Simulation summary

formula & space group & system & functional & remark & result \\
\hline
TiVSi₂ & Immm & (100) surface, 6.8 Å slab & PBEsol & - & density of states within about 0.2 eV of the Fermi level 0.792 states/eV per atom \\
VO₂ & - & film, in (100) orientation,, thickness ≈ 9 Å, Se substituted for the outermost O & PBE+U & - & density of states within about 0.2 eV of the Fermi level 0.197 states/eV per atom; spin polarisation near the Fermi level 77.05 %; largest spin moment on one atom 1.508 μB \\
TiPdSi₂ & Pmn2₁ & (100) surface, 7.8 Å slab & PBE & - & density of states within about 0.2 eV of the Fermi level 0.564 states/eV per atom \\
1T-TiSe2 & P-3m1 & - & PBE & - & density of states within about 0.2 eV of the Fermi level 0.309 states/eV per atom; mean Fermi velocity 4.178 10⁵ m/s \\
NiH & - & (001) film, about 11 Å thick & PBEsol & doubtful & density of states within about 0.2 eV of the Fermi level 0.479 states/eV per atom \\
EuGe2-type CaSi₂ & P3̄m1 & (112̄0) surface, 5.8 Å slab & LDA & - & density of states within about 0.2 eV of the Fermi level 0.488 states/eV per atom \\
NbWSi₄ & - & film, in (100) orientation,, thickness ≈ 8 Å, indexed as {001} in the underlying tetragonal cell, As substituted for the outermost Si & PBEsol & - & density of states within about 0.2 eV of the Fermi level 0.513 states/eV per atom \\
α-Fe & - & (111) surface, 7.3 Å slab & PBE & doubtful & density of states within about 0.2 eV of the Fermi level 1.173 states/eV per atom \\
bct In & - & - & PBE & - & density of states within about 0.2 eV of the Fermi level 0.443 states/eV per atom; mean Fermi velocity 15.16 10⁵ m/s \\
LaFe₂Ge₂ & I4/mmm & (101) surface, 3.8 Å slab & r²SCAN & doubtful & density of states within about 0.2 eV of the Fermi level 1.100 states/eV per atom \\
CoNiSi2 & P4/mmm & - & r²SCAN+rVV10 & - & density of states within about 0.2 eV of the Fermi level 0.482 states/eV per atom; mean Fermi velocity 4.298 10⁵ m/s \\
Pd & Fm-3m & (111) surface, 13.4 Å film & r²SCAN+SOC & - & density of states within about 0.2 eV of the Fermi level 2.011 states/eV per atom \\
FeCo₂Ni₂ & C2/m & (100) surface, 14.2 Å slab & PBE & - & density of states within about 0.2 eV of the Fermi level 1.122 states/eV per atom; spin polarisation near the Fermi level -72.06 %; largest spin moment on one atom 2.741 μB \\
RuIr & P6̄m2 & (112̄0) surface, 5.4 Å slab & PBEsol & - & density of states within about 0.2 eV of the Fermi level 1.625 states/eV per atom \\
rock-salt ZrN & Fm3̄m & (110) surface, 6.4 Å slab & LDA & - & density of states within about 0.2 eV of the Fermi level 0.430 states/eV per atom \\
MnP-type MoAs & - & (001) surface, 6.4 Å slab & PBE & - & density of states within about 0.2 eV of the Fermi level 0.980 states/eV per atom \\